Computed values

We ran LAK on r2SCAN geometries on an In atom (neighbours O at 2.09, 2.09, 2.11, 2.18 and 2.24 Å; nearest metal In at 3.10 Å; 7.96 Å from the defect) at an O vacancy holding one H (charge 0; as H on metal; the missing O was bonded to 2 In, 1 Ga and 1 Zn; nearest metals Ga at 1.8 Å, Zn at 1.8 Å, In at 2.3 Å, In at 3.5 Å and In at 3.6 Å) in amorphous InGaZnO4 generated with a cooling rate of 270 K/ps (remark: a learned potential made the glass; this form is never the stable one in HSE06) and found that its s-projected atomic spin population (PAW sphere) is 0.001 electrons, its p-orbital spin population in the atom's PAW sphere is 0.002 electrons and its d component of the site-projected spin magnetisation (PAW sphere) is 0.001 electrons.